Formula & Space group & Case & Functional & Remark & E_surf [J/m²] & experimental value \\
\hline
wurtzite MgO & P63mc, hexagonal & (11-20)-oriented surface, thickness t = 13.2 Å & r²SCAN+D4 & - & 1.6 & MgO (phase not stated): surface energy = 1.2 J/m² (single crystal, 77 K, approximate mean effective surface energy to initiate cleavage, pre-cracked and tested at -196 C, double-cantilever beam cleavage) \\
monoclinic I4LaSr & C2/c, monoclinic & (001)-oriented surface, thickness t = 6.2 Å & PET-OMat-S (machine-learned potential) & - & 0.2 & - \\
monoclinic Co2Fe3Pt & P2/m, monoclinic & (100)-oriented surface, thickness t = 12.6 Å & EAM (force field) & - & 2.3 & - \\
ZnSiCS & R3m & (11-20) surface, 9.9 Å film & DFT (PBEsol) & - & 0.9 & - \\
MnP-type TeZr & - & (001)-oriented surface, thickness t = 14.0 Å & DFT (PBE) & - & 1.0 & - \\
hexagonal BCV & P-6m2, hexagonal & (11-20)-oriented surface, thickness t = 5.5 Å & PET-OMat-S (machine-learned potential) & - & 1.9 & - \\
θ-Al2Cu & - & (101)-oriented surface, thickness t = 5.6 Å & PBE+D4 & doubtful: it includes the strain energy of another functional's geometry & 1.6 & - \\
monoclinic Sb4Se3Te3 & C2/m, monoclinic & (010)-oriented surface, thickness t = 8.3 Å & DFT (PBEsol) & - & 0.4 & - \\
GeSiO4 & P21/c & (010) surface, 6.5 Å film & rigid-ion Morse (force field) & - & 1.9 & - \\
orthorhombic GeSi3W2 & Amm2, orthorhombic & (010)-oriented surface, thickness t = 6.9 Å & DFT (PBE) & - & 2.1 & - \\
2H-LiNbS2 & P63/mmc, hexagonal & (11-20)-oriented surface, thickness t = 6.7 Å & DFT-LDA & doubtful: it includes the strain energy of another functional's geometry & 1.9 & - \\
NbVCO & R3m & (11-20) surface, 9.1 Å film & PBEsol+U & doubtful: it includes the strain energy of another functional's geometry & 2.4 & - \\
orthorhombic GaP2Sb & Ima2, orthorhombic & (100)-oriented surface, thickness t = 9.6 Å & DFT (PBEsol) & - & 0.7 & - \\
orthorhombic MoNbW & Cmcm, orthorhombic & (001)-oriented surface, thickness t = 6.8 Å & DFT (PBE) & - & 2.9 & - \\
β-O7V2Zn2 & C2/m, monoclinic & (110)-oriented surface, thickness t = 5.0 Å & PET-MAD-S 1.6 (machine-learned potential) & - & 0.5 & - \\
monoclinic Cu2S3Sn & Cc, monoclinic & (010)-oriented surface, thickness t = 17.2 Å & MACE-MPA-0 (machine-learned potential) & - & 0.4 & - \\
monoclinic GeLi4O6Si & Cm, monoclinic & (010)-oriented surface, thickness t = 14.2 Å & MACE-MPA-0 (machine-learned potential) & - & 0.6 & - \\
Hg2SSe & P3m1 & (11-20) surface, 4.2 Å film & PET-OMAD-S (machine-learned potential) & - & 0.1 & - \\
TiSnS4 & Imma & (110) surface, 5.1 Å film & DFT (PBE) & - & 0.2 & - \\
orthorhombic AgInS2 & - & (100)-oriented surface, thickness t = 10.5 Å & r2SCAN meta-GGA & - & 0.4 & - \\
monoclinic PdSi2Ti & P21/m, monoclinic & (010)-oriented surface, thickness t = 7.0 Å & DFT-LDA & doubtful: it includes the strain energy of another functional's geometry & 1.8 & - \\
orthorhombic GeO4Sn & Pmn21, orthorhombic & (100)-oriented surface, thickness t = 9.2 Å & DFT (PBEsol) & - & 1.7 & - \\
NbAs2 & C2/m & (100) surface, 8.2 Å film & PET-OMAD-S+D3(BJ) (machine-learned potential) & - & 2.2 & - \\
orthorhombic MoSi4W & Cmmm, orthorhombic & (010)-oriented surface, thickness t = 11.7 Å & r²SCAN+SOC & doubtful: it includes the strain energy of another functional's geometry & 2.6 & - \\
ottemannite S3Sn2 & - & (010)-oriented surface, thickness t = 5.7 Å & PET-OMat-S (machine-learned potential) & - & 0.3 & - \\
zinc-blende AlAs & F-43m & (110) surface, 8.1 Å film & r2SCAN meta-GGA & doubtful: it includes the strain energy of another functional's geometry & 0.9 & - \\
monoclinic Nb6C5 & C2/m & (110) surface, 13.5 Å film & DFT (PBEsol) & - & 3.0 & - \\
In2GaNAs2 & Imm2 & (100) surface, 3.8 Å film & DFT (PBEsol) & - & 0.4 & - \\
LaAuAl3 & I4mm & (100) surface, 8.7 Å film & PET-OMAD-S (machine-learned potential) & - & 1.1 & - \\
orthorhombic Mo2W & Fmmm, orthorhombic & (001)-oriented surface, thickness t = 13.4 Å & rev-vdW-DF2 & - & 3.1 & - \\
tetragonal BiIn & P4/nmm, tetragonal & (100)-oriented surface, thickness t = 14.7 Å & DFT (PBE) & doubtful: it includes the strain energy of another functional's geometry & 0.4 & - \\
epsilon-Cu3Sn & Pmmn & (100) surface, 8.5 Å film & MACE-MPA-0 (machine-learned potential) & - & 0.8 & - \\